At the r2SCAN+U shifted to the HSE06 gap level, Y3Fe2Al3O12 garnet shows a refractive index at long wavelengths of 1.91, an electronic permittivity of 3.63, a refractive index at 589 nm of 1.94, a Abbe number of 34, an onset of direct absorption at 1 per μm of 4.27 eV and a theoretical onset above band gap of 0.05 eV. At the r2SCAN level, CaPtAl6 (P4/mmm) shows a mean Bader basin volume (Ca) of 14.9 Å³, a mean Bader basin volume (Pt) of 38.6 Å³ and a mean Bader basin volume (Al) of 16.4 Å³. According to r2SCAN, YB2C (#55) has a resistivity times mean free path along worst axis of 29.1 ×10⁻¹⁶ Ω m². At the HSE06 level, HgC2NH2I2 (P-1) shows a theoretical band gap of 3.33 eV.